First-principles data

When the Sc–Zr complex (Sc_Al–Zr_Al) in AlN (charge +1, atom: Sc with 5 N at 2.02 to 2.80 Å, part of the defect) is calculated with r2SCAN ΔSCF (remark: such values missed their lab check, which had only other elements), the core-level Sc 2p binding-energy shift (relative to Sc on Al's site at charge 0) is 0.50 eV, the initial-state part of the Sc 2p shift (relative to Sc on Al's site at charge 0) is 0.53 eV and the final-state (screening) part of the Sc 2p shift (relative to Sc on Al's site at charge 0) is -0.03 eV. When the In–Sc complex (In_Ga–Sc_Ga) in GaN (charge 0, atom: Sc with 4 N at 2.05 to 2.07 Å, part of the defect) is calculated with r2SCAN ΔSCF (remark: such values missed their lab check, which had only other elements), the core-level Sc 2p binding-energy shift (relative to Sc on Ga's site at charge 0) is -0.06 eV, the initial-state part of the Sc 2p shift (relative to Sc on Ga's site at charge 0) is -0.06 eV and the final-state (screening) part of the Sc 2p shift (relative to Sc on Ga's site at charge 0) is 0.00 eV.